First-principles data

crystal	symmetry	case	theory	result
aluminium nitride	-	Sc–B complex (Sc_Al–B_Al), charge 0, atom: Sc with 4 N at 2.03 to 2.08 Å, part of the defect	r²SCAN	Bader charge of Sc (ground state) 1.85 e
rhodium monosilicide	Pnma, no. 62	Sc diffusion via vacancies, substitutional on the Rh site, paired with a Rh vacancy, b < a < c setting	r²SCAN	Bader charge of Sc (at the transition state) 1.54 e; magnetic moment of Sc (at the transition state) 0 μB; relaxation volume (at the transition state) 7.6 Å³; shortest Sc-Si distance (at the transition state) 2.58 Å; shortest Sc-Rh distance (at the transition state) 2.75 Å
Sc adatom on free-standing graphene with a F-passivated six-atom pore (one ring missing), one F on each of the 6 rim atoms	-	where the atom settles on the sheet	r²SCAN+rVV10	Bader charge of Sc 1.60 e; shortest Sc-C distance 1.99 Å; shortest Sc-F distance 2.13 Å